compound & space group & case & functional & remark & result \\
\hline
hexagonal NbSeTe & P63mc, hexagonal & isolated sheet, 1L nanosheet & PBE+D3(BJ) & - & average DOS within approximately ±0.2 eV of the Fermi level 1.028 states/eV per atom \\
trigonal GaAlN2 & P3m1, trigonal & Pb-for-Ga substitution (site 1 of 2), with 25% lead & WC & doubtful: the moment doesn't fit the electron count, so bands are partly filled on this k-mesh & net spin magnetisation per cell 0.654 μ_B; maximum spin magnetic moment on a single atom 0.239 μ_B \\
tetragonal Ba2ZrTiO6 & P4mm, tetragonal & As-for-O substitution (next to 1 Ti), on 1 of 24 sublattice sites & DFT-PBEsol & - & lattice parameter a 5.753 angstrom; c 4.278 angstrom; avg. dopant–NN distance 2.395 angstrom; per-atom volume change ΔV/V0 3.464 % \\
rutile-type zirconia & P42/mnm, tetragonal & neutral vacancy on the O sublattice, O-rich case, periodic cell with 24 atoms & r2SCAN+rVV10 & doubtful: it includes the strain energy of another functional's geometry & formation energy 7.28 eV \\
Al2PSb & P-4m2 & Si substituting for Sb, 1 in 8 & r2SCAN+SOC & doubtful: it includes the strain energy of another functional's geometry & substitution energy E_sub 1.28 eV \\
orthorhombic SnGeO4 (010) surface & P21212, orthorhombic & 7.7 Å thick film & PBE+D3(BJ) & doubtful: it includes the strain energy of another functional's geometry & surface energy γ 1.65 J m-2 \\
In5P3As2 & Cm & - & DFT-r2SCAN & - & lattice parameter a 7.329 angstrom; unit-cell parameter b 21.16 angstrom; c 4.234 angstrom \\
Ga2SeS & - & isolated sheet & DFT-HSE06 & - & E_vac − E_CBM 3.29 eV \\
monoclinic NbW2S6 & Cm, monoclinic & isolated sheet, 2 ML & r2SCAN+rVV10 & - & average DOS within approximately ±0.2 eV of the Fermi level 0.346 states/eV per atom \\
RuNiGe2 & P21 & - & PET-OMat-S (machine-learned potential) & without LO-TO splitting & maximum zone-center phonon frequency (no LO-TO splitting) 278 cm^-1 \\
NiSi2 & Fm-3m & - & DFT-r2SCAN & - & B0 160 GPa \\
trigonal dititanium carbide (11-20) surface & R-3m, rhombohedral & 4.6 Å thick film & DFT-PBE & - & surface energy γ 2.87 J m-2 \\
In6Te3SeS2 & - & isolated sheet & DFT-PBE & doubtful & ionization energy 5.59 eV \\
trigonal BaCaGa4P4 & P-3m1, trigonal & - & DFT-PBE & - & calculated band gap Eg 0.00 eV \\
Mo3SeS5 & - & isolated sheet & PET-OMat-S (machine-learned potential) & doubtful: the cell and its end members may not have kept one structure & mixing enthalpy ΔH_mix with respect to MoS2 and MoSe2 in the same 2D structure -0.064 meV atom⁻¹ \\
monoclinic Ni2Cu3 (001) surface & C2/m, monoclinic & 3.9 Å thick film & DFT-PBEsol & - & average DOS within approximately ±0.2 eV of the Fermi level 1.941 states/eV per atom \\
rhombohedral MgCNi3 & R-3m, rhombohedral & B-for-C substitution, on 1 of 7 sublattice sites & PET-OMat-S (machine-learned potential) & - & substitution energy E_sub -0.57 eV \\
tetragonal CuCr2Se4 & I41/amd, tetragonal & Ag-for-Cu substitution, on 1 of 4 sublattice sites & DFT-PBEsol & - & substitution energy E_sub 0.50 eV \\
Ga2AlP3 & P3m1 & (11-20) surface, 5.8 Å film & DFT-PBEsol & - & calculated smallest direct gap 0.570 eV \\
scheelite-type BaWO4 & I41/a & - & optB88-vdW & - & calculated smallest direct gap 4.577 eV \\
rock-salt cesium chloride (001) surface & - & 7.1 Å thick film & rVV10 & - & E_vac − E_CBM 1.46 eV \\
PtNiSi2 & Pmc21 & - & DFT-r2SCAN & - & average DOS within approximately ±0.2 eV of the Fermi level 0.227 states/eV per atom \\
monoclinic Hg2ZnTe3 & C2, monoclinic & neutral Hg-on-Zn antisite, -2% biaxial strain in the (100) plane of the ordered structure, 24-atom supercell & DFT-HSE06 & - & calculated widest band gap in the vicinity of the Fermi level 0.843 eV; calculated HOMO-LUMO energy gap ΔEHL 0.843 eV \\
Li4As3PSe8 & Cm & - & DFT-r2SCAN & - & average volume per atom 22.2 Å3/atom \\